When a sheet of ZnPbCl6 is calculated with r2SCAN meta-GGA, the lattice constant a is 6.366 Å, the mean distance to the nearest neighbour is 2.478 Å, the height between the outermost atoms is 2.880 Å and the mean distance from Pb to its 6 nearest neighbours is 2.551 Å.
When TaNbN2 (space group No. 44) is calculated with GGA-PBEsol, the lattice constant a is 2.885 Å, the lattice constant b is 2.887 Å, the lattice constant c is 10.22 Å, the density is 11.78 g/cm³, the mean distance to the nearest neighbour is 2.206 Å and the shortest distance between two atoms is 2.200 Å.
We ran rev-vdW-DF2 on Sb substituting for W in NbWSe2Te2 (space group P-6m2) (1 in 4) and found that its lattice constant a is 3.547 Å, its lattice constant c is 13.75 Å, its mean distance from the doped site to its 6 nearest neighbours is 3.005 Å and its change in volume per atom is 4.623 %.
When Ge substituting for C in 3C-SiC (space group F-43m) (1 in 16) is calculated with GGA-PBEsol, the lattice constant a is 4.428 Å, the mean distance from the doped site to its 4 nearest neighbours is 2.191 Å and the change in volume per atom is 5.014 %.
When ThGeSe (space group No. 139) is calculated with r2SCAN meta-GGA, the lattice constant a is 4.062 Å and the lattice constant c is 17.64 Å.
We ran GGA-PBEsol on VNbAs2Cl2 (space group P2/m) and found that its lattice constant a is 5.908 Å, its lattice constant b is 3.267 Å and its lattice constant c is 6.481 Å.
When a Sb atom occupying a Ge lattice site (Sb_Ge) in Pd2GeSi (space group No. 99) (1 in 8) is calculated with GGA-PBEsol, the lattice constant a is 3.416 Å, the lattice constant c is 5.116 Å, the mean distance from the doped site to its 6 nearest neighbours is 2.648 Å and the change in volume per atom is 1.807 %.
We ran GGA-PBEsol on SnGe7Si2 (space group Cm) and found that its lattice constant a is 6.988 Å, its lattice constant b is 4.035 Å and its lattice constant c is 16.69 Å.